Simulation summary

Within r²SCAN+rVV10, 4H-SiC(000-1), with one H on each top C atom, after adsorbing 3.1 HCl per nm² (0.98 nm² cell) (remark: a rebuilt layer, which a real surface needn't reach; on the hexagonally stacked one of this polytype's two terraces) is found to have a mean Bader charge (added H bonded to 1 C) of -0.02 e and a mean H-C bond length (added H bonded to 1 C) of 1.082 Å. GaN(0001) with 1.0 × 10¹⁴ HCl/cm² adsorbed on an initial termination of 75% Ga–NH2 and 25% Ga–NH3 (1.05 nm² supercell) was studied in r²SCAN+rVV10 (remark: a rebuilt layer, which a real surface needn't reach; the polar slab has an unscreened field), where its mean Bader charge (added Cl held by hydrogen bonds alone) equals -0.76 e. hydroxylated monoclinic ZrO2(001), with 7.5 bridging OH per nm², after replacing 1.9 OH per nm² by Br (1.07 nm² cell) was studied in r²SCAN+rVV10, where its mean Bader charge (added Br bonded to 2 Zr) equals -0.66 e and its mean Br-Zr bond length (added Br bonded to 2 Zr) equals 2.899 Å. Within r²SCAN+rVV10, Nb(110) slab, initially bare, with F surface coverage of 19.6 atoms per square nanometre (0.92 nm² supercell) (remark: a rebuilt layer, which a real surface needn't reach) is found to have a mean Bader charge (added F bonded to 3 Nb) of -0.74 e and a mean F-Nb bond length (added F bonded to 3 Nb) of 2.212 Å.